According to optB88-vdW//r²SCAN+rVV10, the reaction Hf(OtBu)4 → Hf(OtBu)3* + OtBu* (Hf(OtBu)4 = tetrakis(tert-butoxo)hafnium) on amorphous MoO3 with an OH density of 4.1 nm⁻², as a model of native Mo oxide (supercell area of 1.46 nm²) (remark: not checked against measurements; one patch of a glass that a learned potential made) has a ΔE, separated reactants → adsorbed products of -2.20 eV.

At the LAK ΔSCF on r²SCAN geometries level, an In atom (neighbours O at 2.11, 2.14, 2.14, 2.23 and 2.25 Å; nearest metal In at 2.96 Å; 3.76 Å from the defect) at an O vacancy (charge +2; the missing O was bonded to 4 In and 1 Ga; nearest metals Ga at 2.2 Å, In at 2.2 Å, In at 2.4 Å, In at 2.5 Å and In at 2.6 Å) in amorphous indium-gallium oxide (3:1 In:Ga) (remark: not checked against measurements; a learned potential made the glass; includes a lasting rearrangement of the glass; without the cell's charged background, about 0.2 eV higher per unit of positive charge) shows an In 3d XPS binding energy shift vs. the mean over In atoms in the defect-free film of 0.48 eV.

According to DFT (r2SCAN), the P63mc phase of GaN incorporating 2.7×10²¹ Ge atoms per cm³ in place of 6.25% of its Ga atoms (periodically repeated neutral dopants, lattice constants fixed at the undoped r2SCAN values, no SOC) (remark: not checked against measurements) has an impurity scattering potential for electrons (rms matrix element times cell volume) at q = 0.61 Å⁻¹ and 1.21 eV from the conduction band edge of 80 eV Å³.

According to r²SCAN+rVV10//rev-vdW-DF2, the reaction Mo((CH3)3CN)2Cl2(g) + 3/4 (CH3)2NNH2(g) → Mo(s) + 5/2 CH3C(CH3)NH(g) + 3/4 CH3NCH2(g) + 1/4 CH3CN(g) + 2 HCl(g) (remark: this method missed its lab check, putting depositions too far uphill) has an electronic reaction energy ΔEr of 3.35 eV, a reaction free energy at 200 °C with each gas at 1 bar of 0.07 eV, a reaction free energy at 300 °C with each gas at 1 bar of -0.53 eV and a reaction free energy at 400 °C with each gas at 1 bar of -1.13 eV.

According to rev-vdW-DF2//r²SCAN+rVV10, the reaction SiHCl(g) + H* → SiH2Cl* (insertion in a surface bond) at a surface C atom on H-covered 4H-SiC(000-1) (0.98 nm² cell) (remark: not checked against measurements) has a binding energy before reaction (negative if bound) of -0.39 eV and an E(product) − E(separated reactants) of -2.34 eV.

At the ωB97M-V//ωB97X-D3(BJ) level, gaseous Cr(O)H(OiPr) (name: hydrido(isopropoxo)oxochromium) (remark: not checked against measurements) shows an adiabatic electron affinity of 1.71 eV.

According to rev-vdW-DF2, the reaction CH3CH(CH3)C(CH3)CH3* → CH3C(CH3)C(CH3)CH3* + H* on Ru/Si-terminated CsCl-type RuSi(110) has a length of the breaking C-H bond in the transition state of 1.53 Å, an abs(ν_imag) at the TS, rigid slab of 460 1/cm, a net charge on the adsorbate at the saddle point (Bader partitioning) of 0.12 e and a ZPE correction to Ea,fwd of -0.19 eV.

According to ωB97M-V//r²SCAN+rVV10, the reaction Ru(tmm)(CO)3 → Ru(tmm)(CO)2* + CO (Ru(tmm)(CO)3 = tricarbonyl(trimethylenemethane)ruthenium) at a full inhibitor layer of HCOOH (bound by HCOOH + NH2* → CHO2* + NH3; 4.3 per nm²), less one molecule per cell, on NH2/NH-terminated amorphous Si3N4 (4.3 NH2/nm², 4.3 NH/nm²) (supercell area of 1.16 nm²) (remark: not checked against measurements; an unconfirmed saddle; its edge-sharing tetrahedra may be unusually reactive; one patch of a glass that a learned potential made; the slab has a lower form) has an apparent activation energy relative to the separated reactants of 0.88 eV, a transition-state energy relative to the adsorbed state of 1.57 eV and a ΔE‡ shift of the TS level by the inhibitor (inhibited − uninhibited, best site on each) of 0.03 eV.

At the ωB97X-D3(BJ) level, gaseous CoCl2(NCMe)⁺ (quintet, cation of: (acetonitrile)dichlorocobalt) shows a distance between the central Co atom and a coordinating Cl atom of 2.043 Å, a distance between Co and N of 1.970 Å, a Cl–Co–Cl valence angle of 126 ° and a Cl-Co-N bond angle of 116 °.

At the rev-vdW-DF2 level, substitutional Ru on one Si site 4.4 Å below the Si-terminated (112) surface of tetragonal MoSi2 (structural relaxation displaces ruthenium from the site) shows a Ru height above the topmost atoms of the clean surface of -3.25 Å, a Ru displacement from the ideal lattice site of 1.10 Å, a shortest Ru–Si distance of 2.39 Å, a shortest Ru–Mo distance of 2.49 Å, a Ru Bader charge of -0.63 e and a max. host atom displacement of 0.71 Å.

According to r²SCAN+rVV10, an N atom (in C7H10HfN; bonded to 2 C and Hf; accepting an H bond from O) of the adsorbed product of the step O-Hf(C5H5)(NMe2)2* → O-Hf(C5H5)(NMeCH2)* + HNMe2 (earlier: HfCp(NMe2)3 binds at O-H and loses NMe2 as HNMe2) on α-cristobalite SiO2(101) with 4.9 single silanols per nm² (coverage 0.61 per nm²) (remark: the product may have lower forms) has a d_N-C of 1.45 Å, a d_N-Hf of 2.06 Å, a H···acceptor distance of the hydrogen bond accepted from O of 1.58 Å and a height relative to the topmost heavy atom of the surface before adsorption of 1.4 Å.

At the transition-state theory on ωB97M-V//r²SCAN+rVV10 level, the reaction SbH3(g) → SbH2* + H* (dissociative adsorption; SbH2 goes to the Ge atom and H to the Si atom) at the two atoms of one dimer (bare Si and bare Ge) on H-terminated Si(001)-(2×1) except at the reaction site (surface supercell of 2.36 nm²) (remark: r2SCAN+rVV10 missed its lab check on barriers) shows a log10 k_ads→TS (k in s⁻¹) at 800 °C of 9.7 and a log10 k_ads→TS (k in s⁻¹) at 1000 °C of 10.1.